DFT results

[PBEsol] GdKSe2 (R-3m): volume = 28.7 Å³ per atom